Simulation summary

crystal; system; theory; ionization potential (IP) [eV]
(11-20) wurtzite BiIn surface; 4.7 Å film; GGA-PBEsol; 4.61